We ran r2SCAN meta-GGA on the (211) surface of A15 Ta3Ge and found that its vacuum work function is 3.87 eV.
We ran r2SCAN meta-GGA on the (10-12) surface of Sc4ZrP5 in P63/mmc and found that its vacuum work function is 3.83 eV.
When the (10-11) surface of dinickel germanide in P-62m, #189 (spin polarisation off) is calculated with r2SCAN meta-GGA, the vacuum work function is 4.64 eV.
We ran GGA-PBEsol on the (010) surface of Ca2ReC2 in Pnma, #62 and found that its vacuum work function is 3.31 eV.
When the (101) surface of Sc5GeSe5 in C2/m, #12 is calculated with r2SCAN meta-GGA, the vacuum work function is 3.82 eV.
We ran r2SCAN meta-GGA on the (10-17) surface of Sn2PSe in R-3m, #166 and found that its vacuum work function is 4.51 eV.
We ran r2SCAN+rVV10 on the (10-11) surface of ScZr3Te4 in P-3m1 and found that its vacuum work function is 3.68 eV.
When the (10-14) surface of Nb2CH in R-3m, #166 is calculated with r2SCAN meta-GGA, the vacuum work function is 3.72 eV.
When the (10-11) surface of MgTaN2 in P6_3/mmc, #194 is calculated with r2SCAN meta-GGA, the vacuum work function is 3.17 eV.
We ran r2SCAN meta-GGA on the (0001) surface of W2IrN in P-6m2 and found that its vacuum work function is 5.70 eV.
When the (001) surface of Sc2TcNi in P4/mmm, #123 is calculated with r2SCAN meta-GGA, the vacuum work function is 3.83 eV.
When the (110) surface of Ba4Cu3Si20 clathrate is calculated with r2SCAN meta-GGA, the vacuum work function is 3.78 eV.
We ran GGA-PBEsol on the (111) surface of Sc2Ti2ReIn in P4/mmm and found that its vacuum work function is 3.91 eV.
We ran r2SCAN meta-GGA on the (30-31) surface of Ti2Nb in P6/mmm, #191 and found that its vacuum work function is 3.39 eV.
When the (110) surface of LaLu3Pd2 in P4/mmm, #123 is calculated with r2SCAN meta-GGA, the vacuum work function is 3.19 eV.
When the (10-10) surface of NiAs-type FeN in P63/mmc is calculated with r2SCAN meta-GGA, the vacuum work function is 5.33 eV.
We ran GGA-PBEsol on the (110) surface of ReRuAl in P4mm, #99 and found that its vacuum work function is 4.97 eV.
We ran GGA-PBEsol on the (041) surface of VW in Cmmm, #65 and found that its vacuum work function is 4.04 eV.
We ran r2SCAN meta-GGA on the (201) surface of Rb3Au7 in Cmmm, #65 and found that its vacuum work function is 2.94 eV.
When the (010) surface of HfTi2Nb3 in C2/m is calculated with GGA-PBEsol, the vacuum work function is 4.46 eV.
When the (110) surface of antiperovskite Sc3InN in Pm-3m is calculated with r2SCAN meta-GGA, the vacuum work function is 2.80 eV.
When the (101) surface of NiZnAl4 in P4/mmm, #123 (spin polarisation off) is calculated with r2SCAN meta-GGA, the vacuum work function is 4.44 eV.
We ran r2SCAN meta-GGA on the (130) surface of tricobalt phosphide in Cmcm, #63 and found that its vacuum work function is 4.24 eV.
When the (10-10) surface of Y3O in R-3c, #167 is calculated with r2SCAN meta-GGA, the vacuum work function is 2.87 eV.
When the (211) surface of NiP in Fm-3m (no spin) is calculated with r2SCAN meta-GGA, the vacuum work function is 4.99 eV.
We ran r2SCAN meta-GGA on the (331) surface of Y2NiRh in Fm-3m, #225 (spin polarisation off) and found that its vacuum work function is 3.15 eV.
When the (111) surface of K2BiIrO6 in Fm-3m, #225 is calculated with r2SCAN meta-GGA, the vacuum work function is 4.24 eV.
When the (10-11) surface of LiAl3 in R-3m, #166 is calculated with GGA-PBEsol, the vacuum work function is 3.97 eV.
When the (10-12) surface of C40 niobium disilicide in P6_222, #180 is calculated with r2SCAN meta-GGA, the vacuum work function is 4.75 eV. In experiments on NbSi2 (P6222), the work function is 4.34 eV.
We ran r2SCAN meta-GGA on the (331) surface of Heusler Ru2TaAl in Fm-3m and found that its vacuum work function is 4.45 eV.
We ran r2SCAN+rVV10 on the (211) surface of LiTe3 in Im-3m and found that its vacuum work function is 4.77 eV.
We ran r2SCAN meta-GGA on the (110) surface of Cu3Ga3Al4 in Im-3m, #229 and found that its vacuum work function is 4.31 eV.